compound, symmetry, system, functional, remark, result
Ca₂AlNbO₆, I4/m, -, DFT (PBEsol), doubtful, hole effective mass (harmonic mean over directions) 1.884 m0
BaCa₂I₅Br, Cm, -, r²SCAN+D4, doubtful, electron effective mass m* 0.73 m0
Cs2PoBrCl5, I4mm, "+3% biaxial strain in the (100) plane, other dimensions held", DFT (PBEsol), without LO-TO splitting, maximum zone-center phonon frequency (no LO-TO splitting) 269 cm^-1
SnGeSb₂S₅, R3m, -, r²SCAN+rVV10, -, lowest zone-centre optic mode frequency (negative when imaginary) 27.43 cm^-1
In₂GaAsSb₂, P4̄m2, external pressure of 8 GPa, PET-MAD-S 1.6 (machine-learned potential), -, lowest zone-centre optic mode frequency (negative when imaginary) 21.67 cm^-1
MoMnFeAl, P4mm, -, HSEsol, -, Debye temperature (elastic) 648.7 K
krypton, Pm3̄n, -, r²SCAN+D3(BJ), -, lowest zone-centre optic mode frequency (negative when imaginary) 10.88 cm^-1
Pd3Au, I4/mmm, at 8 GPa, r2SCAN meta-GGA, -, relative volume variation -3.982 %
NaAg₃HfS₄, P4̄3m, -, AM05, -, one-third of the trace of the high-frequency dielectric tensor 5.037; polarization-averaged long-wavelength refractive index 2.244; Δn (ne − no) 0.000
titanium nitride, -, applied [001]–[110] shear of +2.4%, MEAM (force field), -, ΔE vs. the undeformed cell 2.862 meV/atom; σ_shear 4.005 GPa
PbSn, Pmna, -, PET-OMAD-S (machine-learned potential), -, volume 38 Å^3/atom
ordered Zn₀.₂₅Hg₀.₇₅Se₀.₂₅Te₀.₇₅, R3m, -, r2SCAN meta-GGA, -, "volumetric mass density 7.301 g/cc; mean nearest-neighbour (NN) spacing 2.644 Å; lattice constant a 8.997 Å; c-axis lattice parameter 10.99 Å; ⟨dNN⟩ (Zn site, 4-fold coordination) 2.621 Å"